Simulation summary

At the HSE12s level, the (100) surface of Cu5Zn2Al (space group I4/mmm) (7.4 Å film) shows a WF of 4.3 eV.

At the LDA level, monoclinic CsCuCdSeS (space group C2/m) shows a volume per atom of 26 A^3/atom.

According to r²SCAN, the (1 1 0) face of orthorhombic Cd2OS (space group Cmc21) (3.5 Å thick layer) has an E_vac − E_VBM of 6.1 eV.

According to r2SCAN+rVV10, orthorhombic WCoRh (space group Imm2) has a DOS within ~0.4 eV of EF of 0.782 states/eV per atom, a degree of spin polarisation around EF of -39.34 % and a maximum local spin moment of 1.611 μB.

According to r²SCAN, CaHF (space group F-43m) has a volume per atom of 13 A^3/atom.

According to HSE06+D3, a sheet of SbSeCl (space group C2/m) (1 layer) has a cleavage energy of 0.2 J/m².

According to rMS-RPBEl, a cadmium-for-indium substitution (Cd_In) (site 2 of 2) in tetragonal Mg12PtIn3 (space group P4/mmm) (1 in every 6 substituted) (remark: doubtful: it includes the strain energy of another functional's geometry) has a substitution energy of 0.1 eV.

According to LDA, the (1 1 0) face of tetragonal MnPt2Al (space group P4/mmm) (4.0 Å thick layer) (remark: not the ground state) has a calculated energy band gap of 0.0 eV.

At the B3LYP level, Pb substituting for Sn in Ag2ZnSnS4 (space group I-42m) (1 in 4) shows a calculated largest energy gap near the Fermi level of 1.157 eV and a calculated energy gap between occupied and unoccupied states of 1.157 eV.

According to HISS, the (1 0 0) face of tetragonal RbLiZnO2 (space group I-4m2) (5.2 Å thick layer) has a CBM depth below vacuum of 1.9 eV.

At the HSE level, Rb2ZrCl4Br2 (space group I4/m) shows a formation energy per atom of -2.0 eV/atom.

At the HSE level, Sn substituting for Al in AlNbO4 (space group P2/c) (1 in 8) shows a calculated largest energy gap near the Fermi level of 4.409 eV and a calculated energy gap between occupied and unoccupied states of 0.000 eV.